formula; symmetry; theory; remark; heat of formation [eV atom⁻¹]
CaRhNiSi₂; I-4m2, tetragonal; r2SCAN; -; -0.82
SrTa₂O₆ (strontium metatantalate); P-31m, trigonal; LDA; -; -3.34
ordered PbS₀.₇₅Se₀.₂₅; Pmmn, orthorhombic; WC; doubtful: it includes the strain energy of another functional's geometry; -0.61
Ag₃Cu₄; Cm, monoclinic; vdW-DF3-opt2; doubtful: it includes the strain energy of another functional's geometry; 0.09
La₂SeSTe₄; Amm2, orthorhombic; optB88-vdW; doubtful: it includes the strain energy of another functional's geometry; -1.34
Ta₃W₂Ru; P4/mmm, tetragonal; HSE06; doubtful: it includes the strain energy of another functional's geometry; -0.31
Sr₄AuGa; P4/mmm, tetragonal; r2SCAN; -; -0.43
ordered Ta₀.₈Nb₀.₂Mo; P4/mmm, tetragonal; PBEsol; -; -0.18